{"formula": "amorphous SiO2 with 4.1 OH per nm²", "case": "N atom (in C6H16NSi; bonded to 2 C and Si; accepting an H bond from O) of reacted SiH3(NiPr2) (split into C6H16NSi (on O) and H (on Si)), coverage 0.69 per nm²", "xc": "r²SCAN ΔSCF on r²SCAN+rVV10 geometries", "remark": "not checked against measurements; one small patch, and a learned potential made the glass; the surface is metastable, as it has a lower form; other products may be lower", "N 1s photoelectron binding-energy shift ΔE_b, taking N bonded to 2 C and Si in gaseous SiH3(NiPr2) as zero [eV]": 0.66, "initial-state part of the N 1s shift (relative to N bonded to 2 C and Si in gaseous SiH3(NiPr2)) [eV]": 1.47, "final-state (screening) part of the N 1s shift (relative to N bonded to 2 C and Si in gaseous SiH3(NiPr2)) [eV]": -0.81}